Computed values

A Si dangling bond (backed by three Si, a centre of the Pb family) near the interface of SiO2 on (110)-oriented Si (0.9 Å into the Si from interface 1, total charge 0, reaction: Si• + NH3 → Si-NH2 + H) was studied in r2SCAN+rVV10 (remark: one path at one site in one model; the released atom ends up bonded, not free; an end point may not be fully relaxed; not checked against measurements), where its energy of the reaction-path end point relative to the neutral dangling bond and NH3 at infinite separation equals 0.13 eV.